Calculated properties

[transition-state theory on r2SCAN+rVV10] amorphous Al2O3 slab terminated by 7.2 F per nm², reaction F* + Hf(MeCp)2Me(OMe) → OMe* + Hf(MeCp)2MeF (Hf(MeCp)2Me(OMe) = methoxo(methyl)bis(methylcyclopentadienyl)hafnium), 2.22 nm² cell, gas at 10 Pa (remark: this method missed its lab check on sticking probabilities; a higher saddle may lie on the way; one patch of a glass that a learned potential made; the slab has a lower form): k_B T² d ln k/dT for the reaction from the adsorbed state at 250 °C = 1.15 eV, log10 of the first-order pre-exponential factor for reaction of the adsorbed species in s⁻¹ at 250 °C = 12.1, decadic logarithm of the rate coefficient in s⁻¹ for reaction out of the adsorbed state at 250 °C = 1.0, base-10 logarithm of the reverse rate coefficient in s⁻¹ at 250 °C = 7.3, log10 of the reactive sticking coefficient at 250 °C = -0.3
[transition-state theory on optB88-vdW//r2SCAN+rVV10] bare Cu(111) slab, reaction Ru(chd)(CO)3 → Ru(chd)(CO)2* + CO* (Ru(chd)(CO)3 = tricarbonyl(1,3-cyclohexadiene)ruthenium) at a full inhibitor layer of pyridine (bound by pyridine → C5H4N* + ½ H2; 4.7 per nm²), less one molecule per cell,, 1.48 nm² cell, gas at 10 Pa (remark: not checked against measurements; an unconfirmed saddle; the inhibitors move aside, over an unknown barrier; with estimated vibrations): k_B T² d ln k/dT for the reaction from the adsorbed state at 250 °C = 1.89 eV, decadic logarithm of the rate coefficient in s⁻¹ for reaction out of the adsorbed state at 250 °C = -5.7, base-10 logarithm of the reverse rate coefficient in s⁻¹ at 250 °C = 12.4, log10(forward TOF / s⁻¹) at 250 °C, without the back reaction = -12.5
[transition-state theory on r2SCAN+rVV10] pristine TiN(100), reaction [C4H3S]* + Mo(CO)6 → [C4H3S]Mo(CO)5* + CO at a full inhibitor layer of thiophene (bound by thiophene → C4H3S* + ½ H2; 3.9 per nm²), 1.78 nm² cell, gas at 10 Pa (remark: not checked against measurements; its electronic state is in doubt; with estimated vibrations): k_B T² d ln k/dT for the reaction from the adsorbed state at 250 °C = 1.16 eV, log10 of the first-order pre-exponential factor for reaction of the adsorbed species in s⁻¹ at 250 °C = 10.6, decadic logarithm of the rate coefficient in s⁻¹ for reaction out of the adsorbed state at 250 °C = -0.5
[transition-state theory on optB88-vdW//r2SCAN+rVV10] amorphous HfO2 film surface with an areal OH density of 6.7/nm², reaction O-H* + ZnEt2 → O-ZnEt* + C2H6 (ZnEt2 = diethylzinc) at a full inhibitor layer of (dimethylamino)trimethylsilane (bound by SiMe3(NMe2) + H* → SiC3H9* + C2H7N; 2.5 per nm²), less one molecule per cell,, 1.19 nm² cell, gas at 10 Pa (remark: not checked against measurements; one patch of a glass that a learned potential made; with estimated vibrations): k_B T² d ln k/dT for the reaction from the adsorbed state at 250 °C = 0.31 eV, decadic logarithm of the rate coefficient in s⁻¹ for reaction out of the adsorbed state at 250 °C = 10.2, base-10 logarithm of the reverse rate coefficient in s⁻¹ at 250 °C = -1.0, Arrhenius activation energy of the gaseous product's desorption step, 250 °C = 0.34 eV, lg(k_des/s⁻¹) for gaseous product desorption, T = 250 °C = 11.4, log10 of the reactive sticking coefficient at 250 °C = 0.0
[transition-state theory on ωB97M-V//r2SCAN+rVV10] SiO2(101) (α-cristobalite, NH2 coverage 4.9 nm⁻²), reaction Mo(CO)6 → Mo(CO)5* + CO, 1.63 nm² cell, gas at 10 Pa (remark: r2SCAN+rVV10 missed its lab check on sticking probabilities; the slab has a lower form; the surface is metastable, as it has a lower form): k_B T² d ln k/dT for the reaction from the adsorbed state at 250 °C = 1.12 eV, decadic logarithm of the rate coefficient in s⁻¹ for reaction out of the adsorbed state at 250 °C = 1.9, base-10 logarithm of the reverse rate coefficient in s⁻¹ at 250 °C = 5.1, log10 of the reactive sticking coefficient at 250 °C = -10.7
[transition-state theory on optB88-vdW//r2SCAN+rVV10] Ru(0001)-(2×2)-O (0.25 ML, hcp sites), reaction Hf(NMe2)4 → C8H23HfN4* + H* (by C-H scission, on the surface's metal atoms; Hf(NMe2)4 = tetrakis(dimethylamido)hafnium) at a full inhibitor layer of aniline (bound by aniline → C6H6N* + ½ H2; 4.0 per nm²), 1.76 nm² cell, gas at 10 Pa (remark: not checked against measurements; with estimated vibrations): k_B T² d ln k/dT for the reaction from the adsorbed state at 250 °C = 1.48 eV, decadic logarithm of the rate coefficient in s⁻¹ for reaction out of the adsorbed state at 250 °C = -4.6, log10 of the reactive sticking coefficient at 250 °C = -16.3
[transition-state theory on rev-vdW-DF2//r2SCAN+rVV10] bare W(110) slab, reaction SiH(NMe2)3 → Si(NMe2)3* + H* (SiH(NMe2)3 = tris(dimethylamino)silane) at a full inhibitor layer of butanethiol (bound by BuSH → C4H9S* + ½ H2; 6.1 per nm²), less one molecule per cell,, 1.48 nm² cell, gas at 10 Pa (remark: not checked against measurements; from a constrained structure, not a true saddle; the inhibitors move aside, over an unknown barrier; the reference layer relaxed to a lower form; with estimated vibrations): k_B T² d ln k/dT for the reaction from the adsorbed state at 250 °C = 4.17 eV, decadic logarithm of the rate coefficient in s⁻¹ for reaction out of the adsorbed state at 250 °C = -29.9, log10 of the reactive sticking coefficient at 250 °C = -44.5
[transition-state theory on HSE06-D3(BJ)//r2SCAN+rVV10] (OH + H)/Si(100)-(2×1) (1 OH and 1 H per dimer, all OH on the same side of the row), reaction Ru(tmm)(CO)3 → Ru(tmm)(CO)2* + CO (Ru(tmm)(CO)3 = tricarbonyl(trimethylenemethane)ruthenium) at a full inhibitor layer of (dimethylamino)trimethylsilane (bound by SiMe3(NMe2) + H* → SiC3H9* + C2H7N; 3.4 per nm²), less one molecule per cell,, 1.18 nm² cell, gas at 10 Pa (remark: not checked against measurements; from a constrained structure, not a true saddle; with estimated vibrations): k_B T² d ln k/dT for the reaction from the adsorbed state at 250 °C = 1.99 eV, decadic logarithm of the rate coefficient in s⁻¹ for reaction out of the adsorbed state at 250 °C = -5.9, base-10 logarithm of the reverse rate coefficient in s⁻¹ at 250 °C = 11.2, log10 of the reactive sticking coefficient at 250 °C = -17.0